First-principles data

crystal & space group & theory & remark & K/G & longitudinal sound velocity [km/s] & transverse wave speed c$_T$ [km/s] & average sound speed v$_{avg}$ [km/s] & T$_D$ [K] & amorphous limit of the lattice thermal conductivity [W m-1 K-1] \\
\hline
Cu$_2$MgSiSe$_4$ & I-42m, no. 121 & r²SCAN & - & 2.53 & 4.65 & 2.37 & 2.65 & 282 & 0.67 \\
Ta$_2$Mn$_3$Si & P6$_3$/mmc, no. 194 & r²SCAN & metallic, and in good metals electrons carry most of the heat & 1.52 & 5.77 & 3.42 & 3.78 & 473 & 1.2 \\